atomic Cu adsorbed on Al-terminated θ-CuAl2(001) precovered with 5.5 Cl per nm², 1.46 nm² cell / rev-vdW-DF2 (remark: the surface itself rearranges; an adsorbed atom has sunk below the surface) / smallest bond length between Cu of the adsorbate and Al of the surface 2.37 Å / minimum Cu(ads)-Cu(surf) bond distance 2.59 Å